{"formula": "Al₂Fe₃Si₃(10-1) surface", "sg": "P-1", "case": "ISPIN = 1", "xc": "r²SCAN", "surface energy per unit area [J/m^2]": 2.04}